Calculated properties

Compound; System; Functional; Remark; Result
a-InGaZnO4 obtained at a quenching rate of 270 K ps⁻¹; "Zn atom (neighbours O at 1.95, 1.97 and 1.98 Å; nearest metal Zn at 2.69 Å; 1.92 Å from the defect) at an O vacancy (charge +1; the missing O was bonded to 2 In and 2 Zn; nearest metals Zn at 1.9 Å, In at 2.2 Å, In at 2.3 Å, Zn at 2.5 Å and Zn at 3.2 Å)"; LAK on r2SCAN geometries; "a learned potential made the glass; this form is never the stable one in HSE06"; "s-projected atomic spin population (PAW sphere) 0.031 electrons; on-site p spin magnetisation within the PAW radius 0.033 electrons; d-projected spin population within the atomic PAW sphere 0.007 electrons"
non-crystalline In–Ga–Zn oxide with [In]:[Ga]:[Zn] = 3:1:2; "In atom (neighbours O at 2.05, 2.10, 2.10, 2.20 and 2.20 Å; nearest metal Zn at 2.98 Å; 5.02 Å from the defect) at an O vacancy (charge +1; the missing O was bonded to 3 In and 1 Ga; nearest metals In at 2.0 Å, In at 2.2 Å, In at 2.3 Å, Ga at 2.9 Å and Zn at 3.2 Å)"; LAK on r2SCAN geometries; "a learned potential made the glass; this form is never the stable one in HSE06"; "s-projected atomic spin population (PAW sphere) 0.001 electrons; on-site p spin magnetisation within the PAW radius 0.001 electrons; d-projected spin population within the atomic PAW sphere 0.000 electrons"
amorphous In-Ga-Zn oxide (In:Ga:Zn = 1:2:1); "In atom (neighbours O at 2.07, 2.08, 2.36, 2.39 and 2.39 Å; nearest metal Ga at 3.05 Å; 2.01 Å from the defect) at an O vacancy (charge +1; the missing O was bonded to 1 In and 2 Ga; nearest metals Ga at 1.7 Å, In at 2.0 Å, Ga at 2.4 Å, Zn at 2.7 Å and Ga at 3.6 Å)"; HSE06 on r2SCAN geometries; "a learned potential made the glass; this form is never the stable one in HSE06"; "s-projected atomic spin population (PAW sphere) 0.047 electrons; on-site p spin magnetisation within the PAW radius 0.042 electrons; d-projected spin population within the atomic PAW sphere 0.011 electrons"
amorphous GaZnO_x (Ga/Zn = 2/1); "H atom (neighbours Zn at 1.71 Å (which has 3 O), Ga at 1.84 Å (3 O); nearest O at 2.47 and 2.51 Å) at an O vacancy holding one H (charge 0; as H on metal; the missing O was bonded to 2 Ga and 2 Zn; nearest metals Ga at 1.9 Å, Zn at 2.1 Å, Ga at 2.1 Å, Zn at 3.2 Å and Ga at 3.2 Å)"; HSE06 on r2SCAN geometries; "a learned potential made the glass; this form is never the stable one in HSE06"; s-projected atomic spin population (PAW sphere) 0.021 electrons
amorphous GaZnO_x (Ga/Zn = 1/1); "O atom (neighbours Ga at 1.84 Å (which has 4 O), Ga at 1.86 Å (3 O), Zn at 2.02 Å (4 O); 3.1 Å from the defect) at an O vacancy (charge +1; the missing O was bonded to 2 Ga and 1 Zn; nearest metals Ga at 1.7 Å, Ga at 2.9 Å, Zn at 3.0 Å, Ga at 3.0 Å and Ga at 3.7 Å)"; r2SCAN; "a learned potential made the glass; this form is never the stable one in HSE06"; "s-projected atomic spin population (PAW sphere) 0.008 electrons; on-site p spin magnetisation within the PAW radius 0.051 electrons"
amorphous InGaO_x (In/Ga = 1/2); "In atom (neighbours O at 1.99, 2.07, 2.13 and 2.27 Å; nearest metal Ga at 3.00 Å; 2.29 Å from the defect) at an O vacancy (charge +1; the missing O was bonded to 4 In; nearest metals In at 2.2 Å, In at 2.3 Å, In at 2.3 Å, Ga at 3.3 Å and Ga at 3.6 Å)"; r2SCAN; "a learned potential made the glass; it may ionize in a larger cell; this form is never the stable one in HSE06"; "s-projected atomic spin population (PAW sphere) 0.040 electrons; on-site p spin magnetisation within the PAW radius 0.024 electrons; d-projected spin population within the atomic PAW sphere 0.008 electrons"
amorphous GaZnO_x (Ga/Zn = 1/5); "O atom (neighbours Zn at 1.96 Å (which has 3 O), Zn at 2.01 Å (3 O), Zn at 2.03 Å (4 O), Zn at 2.20 Å (4 O); 2.89 Å from the defect) at an O vacancy (charge +1; the missing O was bonded to 4 Zn; nearest metals Zn at 1.6 Å, Zn at 2.1 Å, Zn at 2.7 Å, Zn at 2.7 Å and Ga at 3.2 Å)"; LAK on r2SCAN geometries; "a learned potential made the glass; this form is never the stable one in HSE06"; "s-projected atomic spin population (PAW sphere) 0.007 electrons; on-site p spin magnetisation within the PAW radius 0.053 electrons"
non-crystalline In–Ga–Zn oxide with [In]:[Ga]:[Zn] = 1:1:2; "In atom (neighbours O at 2.10, 2.16, 2.17, 2.18, 2.23 and 2.30 Å; nearest metal Zn at 3.11 Å; 3.36 Å from the defect) at interstitial H (charge 0; as H on metal; nearest metals Zn at 1.7 Å, In at 1.8 Å, Zn at 2.7 Å, Ga at 3.3 Å and In at 3.4 Å)"; LAK on r2SCAN geometries; "a learned potential made the glass; the structure isn't a minimum in HSE06; this form is never the stable one in HSE06"; "s-projected atomic spin population (PAW sphere) -0.003 electrons; on-site p spin magnetisation within the PAW radius -0.004 electrons; d-projected spin population within the atomic PAW sphere 0.000 electrons"
amorphous GaZnO_x (Ga/Zn = 1/2); "Zn atom (neighbours O at 1.93, 1.94, 2.00 and 2.29 Å; nearest metal Zn at 2.91 Å; 1.99 Å from the defect) at an O vacancy (charge +1; the missing O was bonded to 1 Ga and 3 Zn; nearest metals Ga at 1.6 Å, Zn at 2.0 Å, Zn at 2.2 Å, Zn at 2.3 Å and Zn at 3.2 Å)"; r2SCAN; "a learned potential made the glass; this form is never the stable one in HSE06"; "s-projected atomic spin population (PAW sphere) 0.006 electrons; on-site p spin magnetisation within the PAW radius 0.011 electrons; d-projected spin population within the atomic PAW sphere 0.011 electrons"
non-crystalline In–Ga–Zn oxide with [In]:[Ga]:[Zn] = 2:3:1; "In atom (neighbours O at 2.10, 2.13, 2.16, 2.21, 2.23 and 2.36 Å; nearest metal Ga at 3.03 Å; 4.51 Å from the defect) at an O vacancy holding one H (charge 0; as H on metal; the missing O was bonded to 2 Ga and 1 Zn; nearest metals Zn at 2.1 Å, In at 2.1 Å, In at 2.5 Å, Ga at 3.2 Å and Ga at 3.6 Å)"; LAK on r2SCAN geometries; "a learned potential made the glass; this form is never the stable one in HSE06"; "s-projected atomic spin population (PAW sphere) 0.003 electrons; on-site p spin magnetisation within the PAW radius 0.001 electrons; d-projected spin population within the atomic PAW sphere 0.000 electrons"
amorphous GaZnO_x (Ga/Zn = 5/1); "O atom (neighbours Ga at 1.87 Å (which has 3 O), Ga at 1.88 Å (5 O), Ga at 1.95 Å (5 O); 2.82 Å from the defect) at an O vacancy holding one H (charge 0; as H on metal; the missing O was bonded to 3 Ga; nearest metals Ga at 1.7 Å, Ga at 1.8 Å, Ga at 2.0 Å, Ga at 3.2 Å and Ga at 3.5 Å)"; r2SCAN; "a learned potential made the glass; this form is never the stable one in HSE06"; "s-projected atomic spin population (PAW sphere) 0.009 electrons; on-site p spin magnetisation within the PAW radius 0.037 electrons"
non-crystalline In–Ga–Zn oxide with [In]:[Ga]:[Zn] = 4:1:1; "In atom (neighbours O at 2.10, 2.12, 2.12, 2.26 and 2.32 Å; nearest metal In at 3.17 Å; 2.23 Å from the defect) with the most spin in its sphere at an O vacancy (charge +1; the missing O was bonded to 4 In; nearest metals In at 2.2 Å, In at 2.2 Å, In at 2.3 Å, In at 2.7 Å and In at 3.8 Å)"; r2SCAN; "a learned potential made the glass; it may ionize in a larger cell; this form is never the stable one in HSE06"; "s-projected atomic spin population (PAW sphere) 0.052 electrons; on-site p spin magnetisation within the PAW radius 0.030 electrons; d-projected spin population within the atomic PAW sphere 0.006 electrons"
non-crystalline In–Ga–Zn oxide with [In]:[Ga]:[Zn] = 5:1:3; "In atom (neighbours O at 2.11, 2.16, 2.17, 2.21 and 2.46 Å; nearest metal Zn at 3.02 Å; 2.11 Å from the defect) at an O vacancy (charge +1; the missing O was bonded to 3 In and 1 Zn; nearest metals Zn at 1.9 Å, In at 2.1 Å, In at 2.2 Å, In at 2.8 Å and Zn at 3.0 Å)"; HSE06 on r2SCAN geometries; "a learned potential made the glass; it may ionize in a larger cell; this form is never the stable one in HSE06"; "s-projected atomic spin population (PAW sphere) 0.064 electrons; on-site p spin magnetisation within the PAW radius 0.034 electrons; d-projected spin population within the atomic PAW sphere 0.009 electrons"
amorphous InGaO_x (In/Ga = 1/5); "O atom (neighbours Ga at 1.83 Å (which has 4 O), Ga at 1.97 Å (5 O), In at 2.11 Å (4 O); 5.81 Å from the defect) at an O vacancy holding one H (charge 0; as H on metal; the missing O was bonded to 3 Ga; nearest metals Ga at 1.8 Å, Ga at 1.8 Å, Ga at 2.4 Å, Ga at 3.4 Å and Ga at 3.5 Å)"; LAK on r2SCAN geometries; "a learned potential made the glass; this form is never the stable one in HSE06"; "s-projected atomic spin population (PAW sphere) 0.006 electrons; on-site p spin magnetisation within the PAW radius 0.070 electrons"
amorphous InZnO_x (In/Zn = 1/1); "O atom (neighbours Zn at 1.98 Å (which has 4 O), In at 2.18 Å (6 O), In at 2.19 Å (5 O), Zn at 2.29 Å (4 O); 2.3 Å from the defect) at interstitial H (charge 0; as H on metal; nearest metals Zn at 1.7 Å, Zn at 1.8 Å, In at 3.0 Å, In at 3.1 Å and Zn at 3.2 Å)"; r2SCAN; "a learned potential made the glass; the structure isn't a minimum in HSE06; this form is never the stable one in HSE06"; "s-projected atomic spin population (PAW sphere) 0.004 electrons; on-site p spin magnetisation within the PAW radius 0.120 electrons"
Ga2O3 in the amorphous phase; "H atom (neighbours Ga at 1.53 Å (which has 3 O); nearest O at 2.71 and 2.72 Å) at an O vacancy holding one H (charge 0; as H on metal; the missing O was bonded to 3 Ga; nearest metals Ga at 1.8 Å, Ga at 2.0 Å, Ga at 2.1 Å, Ga at 3.2 Å and Ga at 3.4 Å)"; HSE06 on r2SCAN geometries; "a learned potential made the glass; this form is never the stable one in HSE06"; s-projected atomic spin population (PAW sphere) 0.015 electrons